DFT results

Compound	Symmetry	Case	Method	Remark	Result
cesium indium bromide CsIn<sub>4</sub>Br<sub>5</sub>	I4/m	-	LAK	doubtful: it includes the strain energy of another functional's geometry	energy of formation -1.2 eV per atom
barium titanium zirconium oxide Ba<sub>3</sub>TiZr<sub>2</sub>O<sub>9</sub>	P-3m1	-	r²SCAN	-	volume 14 Å³ per atom
sodium scandium chloride Na<sub>3</sub>ScCl<sub>6</sub>	R-3	-	MACE-MPA-0 (machine-learned potential)	-	volume 26 Å³ per atom
ordered Sn<sub>0.5</sub>Ge<sub>0.25</sub>Si<sub>0.25</sub>	Pmm2	under biaxial strain of -0.75% in the (001) plane	AM05	-	density of states within about 0.2 eV of the Fermi level 0.063 states/eV per atom; energy relative to the unstrained cell 0.922 meV/atom; mean in-plane stress, positive in tension -0.709 GPa
MgGe2S2Se	I4/mmm	-	r²SCAN	-	mean electron mass 0.16 electron masses
BeCuAgGeSe4	I-4	-	GGA-PBEsol	-	transverse speed of sound in a polycrystal 2.104 km/s; elastic Debye temperature 253.9 K
ordered KCuSe<sub>0.25</sub>S<sub>0.75</sub>	Imm2	under biaxial strain of +1.2% in the (010) plane	PET-OMAD-S+D3(BJ) (machine-learned potential)	-	volume 21 Å³ per atom
cobalt aluminum silicide Co<sub>2</sub>AlSi<sub>2</sub>	P-3m1	under biaxial strain of +0.75% in the (10-10) plane	HSE	-	calculated band gap 0.0 eV